Calculated properties

According to PBEsol, fluorite-type CoSi2 [Fm-3m] (-1.5% biaxial strain in the (110) plane) has a lowest q = 0 optical phonon frequency ν_opt (minus sign if imaginary) of 340.3 cm^-1. At the r2SCAN level, SiGe₇ [P4̄3m] ((110) biaxial strain, ε = +2%) shows a lowest q = 0 optical phonon frequency ν_opt (minus sign if imaginary) of 85.74 cm^-1. According to PBEsol, InAlO₃ [R32] (+2.25% [0001] uniaxial strain, lateral dimensions fixed) has a lowest q = 0 optical phonon frequency ν_opt (minus sign if imaginary) of 148.1 cm^-1, an average ε_∞ of 4.169, a n_avg (long-wavelength limit, mean over directions) of 2.042 and a birefringence (n_e − n_o) of -0.067. At the PBE level, ScInN₂ [P4/mmm] shows a lowest q = 0 optical phonon frequency ν_opt (minus sign if imaginary) of 145.9 cm^-1. At the PBE level, a sheet of WS2 shows a lowest q = 0 optical phonon frequency ν_opt (minus sign if imaginary) of 288.4 cm^-1. At the CHGNet 0.3.0 (machine-learned potential) level, SnSi₃ [R3m] (+3% [0001] uniaxial strain, lateral dimensions fixed) shows a lowest q = 0 optical phonon frequency ν_opt (minus sign if imaginary) of 79.93 cm^-1. At the PET-OMat-S (machine-learned potential) level, InGaAs₂ [P3m1] shows a lowest q = 0 optical phonon frequency ν_opt (minus sign if imaginary) of 42.78 cm^-1. At the PET-OMat-S (machine-learned potential) level, Ta2NbN3 [P-6] shows a lowest q = 0 optical phonon frequency ν_opt (minus sign if imaginary) of 154.3 cm^-1. According to PET-OMat-S (machine-learned potential), Cs₆CuZnCl₁₀ [I4̄2m] has a lowest q = 0 optical phonon frequency ν_opt (minus sign if imaginary) of -56.32 cm^-1. According to PBEsol, w-BN [P63mc] (+2% uniaxial strain along [0001], other dimensions held) has a lowest q = 0 optical phonon frequency ν_opt (minus sign if imaginary) of 465.4 cm^-1 and an average ε_∞ of 4.679. As measured, unstrained BN (zincblende, F-43m) has an electronic permittivity of 4.46 (300 K). According to SevenNet-0 (machine-learned potential), InGa₃As₂Sb₂ [Cmm2] (+2% (001) biaxial strain, out-of-plane dimension fixed) has a lowest q = 0 optical phonon frequency ν_opt (minus sign if imaginary) of 61.69 cm^-1. According to PBEsol, tetrataenite (NiFe) has a lowest q = 0 optical phonon frequency ν_opt (minus sign if imaginary) of 211.9 cm^-1.